crystal	symmetry	system	theory	remark	top optical phonon [cm⁻¹]
CsCl-type RuSi	Pm-3m	+3.38% shear strain between [110] and [001]	PBEsol	without LO-TO splitting	281
MgAg2SnTe4	I-4	+1.2% uniaxial strain along [100]	r2SCAN	without LO-TO splitting	247
Rn	P63/mmc	pressure: 3 GPa	HSE06+D3	without LO-TO splitting	64
SrLi2Te2	I4/mmm	-	LDA	without LO-TO splitting	385
Ba2AuO2Br	R-3m	-	PET-OMAD-S (machine-learned potential)	without LO-TO splitting	572
Ba2TlVO6	Fm-3m	-	SevenNet-l3i5 (machine-learned potential)	without LO-TO splitting	713
MgCr2SnO6	R3	same cell size and shape as MnCr2SnO6	r2SCAN	without LO-TO splitting	633
Co2AuCu	P4/mmm	-	PET-OMat-S (machine-learned potential)	without LO-TO splitting	226